Simulation summary

When substitutional aluminum on the gallium site in Ag₃Ga (Pm3̄m) (on 1 of 8 sublattice sites) is calculated with r2SCAN, the lattice constant a is 4.075 Å, the mean distance from the doped site to its 12 nearest neighbours is 2.868 Å and the change in volume per atom is -0.288 %.